First-principles data

Hf$_2$Pt$_3$Ni$_3$ intermetallic (space group #194), titanium dopant on a hafnium site (site 2 of 2), 1 in 12 by GGA-PBEsol -> density of states within about 0.4 eV of the Fermi level 0.242 states/eV per atom
Hf2CN (space group R3m), neutral C interstitial, 28-atom cell by optB88-vdW -> density of states within about 0.4 eV of the Fermi level 0.300 states/eV per atom
C14 NbCo$_2$ by r2SCAN+rVV10 -> density of states within about 0.4 eV of the Fermi level 1.139 states/eV per atom, spin polarisation near the Fermi level -20.25 %, largest spin moment on one atom 1.809 μB
niobium telluride Nb$_3$Te$_4$ (space group #176), bismuth dopant on a niobium site, 1 in 12 by rev-vdW-DF2 -> density of states within about 0.4 eV of the Fermi level 0.487 states/eV per atom
platinum bismuth telluride Pt$_2$Bi$_3$Te (space group #147) by DFT-LDA -> density of states within about 0.4 eV of the Fermi level 0.465 states/eV per atom
Ga2Al4N5As (space group Cm) by DFT-LDA -> density of states within about 0.4 eV of the Fermi level 0.041 states/eV per atom
Ti6NO (space group R-3), neutral N vacancy, 32-atom cell by rMS-RPBEl -> density of states within about 0.4 eV of the Fermi level 0.695 states/eV per atom
Hg2CuTi-type Mn$_2$CoGa, iron dopant on a manganese site (next to 4 Co and 4 Mn), 1 in 16 by r2SCAN meta-GGA -> density of states within about 0.4 eV of the Fermi level 0.354 states/eV per atom, spin polarisation near the Fermi level 12.31 %, net spin moment of the cell 65 μB, largest spin moment on one atom 3.704 μB